N12 predicts that MoSnO4 (space group I4_1md, No. 109) (remark: not the ground state; doubtful: it includes the strain energy of another functional's geometry) has a formation enthalpy of -1.68 eV per atom. mBEEF predicts that a Ge dopant on a N site (site 2 of 2) in cubic Mg3N2 (site fraction 1/16) has a net spin magnetisation per cell of 0.998 μ_B and a highest spin moment of any atom of 0.305 μ_B. HSE12s+SOC predicts that the (101) face of TlKSe2 (space group I4/mcm, No. 140) (13.2 Å thick layer) has an IP of 5.46 eV. LC-ωPBE predicts that a neutral La-on-Li antisite (site 2 of 3) in LaLi3At6 (space group C2, No. 5) (30 atoms per supercell) has a net spin magnetisation per cell of 2 μ_B and a highest spin moment of any atom of 0.517 μ_B. PBEsol predicts that Ga2InZnBa (space group Imm2, No. 44) has a frequency of the lowest Γ-point optical mode (negative values denote imaginary frequencies) of 67.91 cm⁻¹. HSE06 predicts that a neutral La-on-Rh antisite in Cu4Rh2La (space group I4/mmm, No. 139) (28-atom simulation cell, with respect to the elemental phases) (remark: doubtful: it includes the strain energy of another functional's geometry) has an energy of formation of 0.84 eV. WC predicts that a Sn dopant on an In site (next to 2 As and 2 P) in ordered In0.25Ga0.75P0.5As0.5 (space group Pmm2, No. 25) (site fraction 1/4) (remark: doubtful: it includes the strain energy of another functional's geometry) has a substitutional energy of 1.00 eV. PBEsol gives the (11-20) face of Mo3W4 (space group R3m, No. 160) (6.7 Å thick layer) an E_vac − EF of 4.86 eV. r2SCAN predicts that Nb3Ta2TiGe3 (space group R3, No. 146) has a formation enthalpy of -0.03 eV per atom. HSE06 predicts that ZnBaO2 (space group Pna2_1, No. 33) has a calculated VBM–CBM gap of 3.82 eV. r2SCAN gives the (001) face of BiZr2Sc (space group Cmcm, No. 63) (8.5 Å thick layer) a DOS within ~0.2 eV of EF of 1.071 states/eV per atom. LDA (VWN) predicts that a neutral Cu-on-Cr antisite in CuZnCr4S8 (space group I-4m2) (28-atom cell) has a DOS within ~0.4 eV of EF of 0.459 states/eV per atom, a spin polarisation in the vicinity of the Fermi level of 63.11 %, a net spin magnetisation per cell of 17.16 μ_B and a highest spin moment of any atom of 2.542 μ_B. r²SCAN+D4 gives a neutral P-on-In antisite (site 2 of 8) in ordered InP0.375As0.625 (space group R3m, No. 160) (48 atoms per supercell) a calculated energy separation between the highest filled and lowest empty states of 0.000 eV. OFR2 predicts that a Zr dopant on a Nb site (8-fold site) in Nb6Si5 (space group C2/c, No. 15) (site fraction 1/24) has a DOS within ~0.4 eV of EF of 0.528 states/eV per atom. r²SCAN+rVV10 gives the (110) face of L10 HgPt (16.8 Å thick layer) (remark: doubtful) an E_vac − EF of 4.80 eV. r²SCAN+rVV10 predicts that Co4AgSe8 (space group F-43m) has a DOS within ~0.4 eV of EF of 0.531 states/eV per atom. HSE12s predicts that the (100) face of Sn2AgAu3 (space group Cmcm, No. 63) (12.0 Å thick layer) has a calculated VBM–CBM gap of 0.00 eV. PBEsol gives a neutral vacancy on the Mg sublattice (next to 10 Mg and 2 Pd) in PdMg5 (space group P31m, No. 157) (72-atom simulation cell, Mg-rich chemical potentials) an energy of formation of 0.82 eV. r²SCAN+D3(BJ)-ATM+SOC predicts that PdSrSb (space group P-6m2, No. 187) (remark: doubtful: it includes the strain energy of another functional's geometry) has a formation enthalpy of -1.02 eV per atom. r²SCAN+rVV10 gives a Fe dopant on a Co site in Al4Ni3Co (space group P4/mmm, No. 123) (site fraction 1/8) a DOS within ~0.4 eV of EF of 0.386 states/eV per atom, a spin polarisation in the vicinity of the Fermi level of 0.30 %, a net spin magnetisation per cell of 9.566 μ_B and a highest spin moment of any atom of 1.171 μ_B. HSE06 gives a neutral Sr vacancy (site 5 of 5) in Sr14CaMg (space group P4/mmm) (32-atom cell) a DOS within ~0.4 eV of EF of 1.063 states/eV per atom. r²SCAN+D4 predicts that Cd2ZnTe3 (space group C2) has a mh* (harmonic average over directions) of 0.236 m_0. PBEsol predicts that spinel VMg2O4 has a DOS within ~0.4 eV of EF of 0.370 states/eV per atom, a spin polarisation in the vicinity of the Fermi level of 99.85 % and a highest spin moment of any atom of 0.807 μ_B. r²SCAN+SOC predicts that the (100) face of SnPt2Y2 (space group P4/mbm, No. 127) (11.4 Å thick layer) has an E_vac − EF of 3.13 eV.